First-principles data

| formula | space group | case | method | remark | result |
|---|---|---|---|---|---|
| HfTaAg (001) surface | P4/nmm | 9.6 Å thick layer | HSE06 | - | electronic density of states near the Fermi level (within about 0.2 eV) 0.975 states/eV per atom |
| Cs2TcBr6 | - | (110) film, about 11 Å thick (on the ordered crystal's own axes), with I for the outermost Br | HSE03 | doubtful: the cells may be in different spin or electronic states, so their differences needn't come from the stated change | electronic density of states near the Fermi level (within about 0.2 eV) 0.469 states/eV per atom |
| WAl | - | (001) thin film, approx. thickness: 12 Å, orientation: {100} (parent cubic basis), substitution: Pt for outermost Al | WC | - | electronic density of states near the Fermi level (within about 0.2 eV) 0.762 states/eV per atom |
| Fe5AlSi4 | P4/mmm | (101) surface, 10.8 Å film | PBEsol | - | electronic density of states near the Fermi level (within about 0.2 eV) 0.494 states/eV per atom; spin polarization near the Fermi level -8.39 %; highest spin magnetic moment among all atomic sites 2.258 μ_B |
| Sc8C2N3 | C2/m | (110) surface, 16.6 Å film | HSE06 | - | electronic density of states near the Fermi level (within about 0.2 eV) 0.447 states/eV per atom |
| La4AgZn2Al | R-3m | - | HSE06 | - | electronic density of states near the Fermi level (within about 0.2 eV) 0.803 states/eV per atom |
| Mg2RhSi | P63/mmc | (10-10) surface, 3.6 Å film | r2SCAN+SOC | doubtful | electronic density of states near the Fermi level (within about 0.2 eV) 0.319 states/eV per atom |
| ScTiGe4 | - | (010) film, about 9 Å thick (on the ordered crystal's own axes) | PBEsol | - | electronic density of states near the Fermi level (within about 0.2 eV) 0.662 states/eV per atom |
| La4RuIr | Cmmm | - | HISS+SOC | - | electronic density of states near the Fermi level (within about 0.2 eV) 0.524 states/eV per atom |
| Hf6Sb2As | P-62m | - | PBEsol | - | electronic density of states near the Fermi level (within about 0.2 eV) 0.828 states/eV per atom |
| NiCu2Sn4 | C2/m | (010) surface, 10.3 Å film | vdW-DF2 | - | electronic density of states near the Fermi level (within about 0.2 eV) 0.412 states/eV per atom |
| Y2NiZn | - | (110) film, about 10 Å thick, with Lu for the outermost Y | PBEsol | - | electronic density of states near the Fermi level (within about 0.2 eV) 0.677 states/eV per atom |